Simulation summary

Q: What does GGA-PBEsol give for In7NSb6 (space group R3m)?
A: The computed band-gap energy is 0.00 eV.